Q: What does transition-state theory on PBEsol with r²SCAN+rVV10's prefactor give for Ta/Si(100)-p(2×2) (single adatom, clean surface with buckled dimers) (remark: the same calculation in r2SCAN+rVV10 missed its lab check on barriers; assumes that the spin changes freely along the path)?
A: The rate per path of hopping in the easiest direction (25 °C) is 1.7e-30 s⁻¹, the rate per path of hopping in the easiest direction (100 °C) is 5.8e-22 s⁻¹, the rate per path of hopping in the easiest direction (250 °C) is 3.1e-12 s⁻¹ and the rate per path of hopping in the easiest direction (400 °C) is 7.8e-07 s⁻¹.

Task: estimate the DFT-PBEsol result for W(110)-supported Sn6 cluster (lowest form found, unreacted with the surface) (remark: the same calculation in r2SCAN+rVV10 missed its lab check; a larger cell may hold a lower, longer shape).
Answer: binding energy per atom against isolated adatoms (positive if bound) 0.15 eV, energy to detach one atom as an isolated adatom 0.09 eV, energy to split into adsorbed clusters of 4 and 2 atoms -0.07 eV and energy to split into adsorbed clusters of 3 and 3 atoms -0.05 eV

Q: What does ωB97M-V//ωB97X-D3(BJ) give for the gas-phase dissociative ionization e⁻ + C2F5CH=CH2 → CF3CF2CHCH + H⁺ + 2 e⁻ (parent molecule: 3,3,4,4,4-pentafluoro-1-butene)?
A: The thermochemical threshold energy at 0 K is 18.26 eV.

Q: What does CCSD(T)//ωB97X-D3(BJ) give for the gas-phase protolysis SiH2Cl2 + N2H4 → SiHCl2NHNH2 + H2?
A: The reaction enthalpy at 298 K is -63.3 kJ/mol.

Task: estimate the r²SCAN+rVV10 result for AlMe2Cl adsorbed on hydroxylated monoclinic HfO2(001), with 7.6 bridging OH per nm² (coverage 0.95 per nm², intact).
Answer: net Bader charge on the adsorbate 0.08 e and vacuum level shift on adsorption 0.23 eV

Task: estimate the PBE0-D3(BJ)//ωB97X-D3(BJ) result for the abstraction reaction MoO2Br2 + SiCl3 → MoO2Br + SiBrCl3 in the gas phase (remark: the same calculation in ωB97M-V missed its lab check on activation energies).
Answer: activation enthalpy at 298 K (from separated reactants, doublet path) -15.3 kJ/mol

Q: What does hybrid DFT (HSE06) give for V_O in a-In-Ga-Zn-O (In:Ga:Zn = 1:2:1) (mean over samples) (remark: a learned potential made the glass; not checked against measurements)?
A: The long-range migration barrier from the deepest site (charge +2) is 1.56 eV.

Q: What does optB88-vdW//rev-vdW-DF2 give for MeCp adsorbed on Ir(111) (remark: the same calculation in rev-vdW-DF2 missed its lab check)?
A: The formation energy (against CH4(g) and H2(g)) is 4.22 eV.

Q: What does DFT (r2SCAN) give for an O vacancy with 2 La in place of 2 Hf beside it near the interface of monoclinic HfO2(001) on amorphous SiO2 (0.7 Å into the monoclinic HfO2 from interface 1) (remark: one site in one model; one charge is only metastable; the same calculation in HSE06 missed its lab check)?
A: The transition level above valence band of monoclinic HfO2 (+1/0) is -0.41 eV and the transition level above valence band of monoclinic HfO2 (-1/-2) is 4.83 eV.

Task: estimate the r²SCAN+rVV10 result for the reaction N-H* + Ru(tmm)(CO)3 → N-Ru(CO)3(tmm·H)* (Ru(tmm)(CO)3 = tricarbonyl(trimethylenemethane)ruthenium) at a full inhibitor layer of butylamine (bound by BuNH2 → C4H11N*; 1.7 per nm²), less one molecule per cell, on NH2/NH-terminated amorphous Si3N4 (4.3 NH2/nm², 4.3 NH/nm²) (1.16 nm² cell) (remark: not checked against measurements; its edge-sharing tetrahedra may be unusually reactive; one patch of a glass that a learned potential made; the slab has a lower form).
Answer: reaction energy (from the separated reactants to the adsorbed products) -0.10 eV

Task: estimate the hybrid DFT (HSE06) result for Ta substituting for Y (TaY) in trigonal YOF (remark: a further charge may be stable).
Answer: highest stable charge 2 e

Task: estimate the ωB97M-V//ωB97X-D3(BJ) result for gaseous SnMe3(CF3) (name: trimethyl(trifluoromethyl)tin) (remark: not checked against measurements; the ion is at best metastable; a dipole-bound anion wouldn't show in this basis).
Answer: adiabatic electron affinity -0.10 eV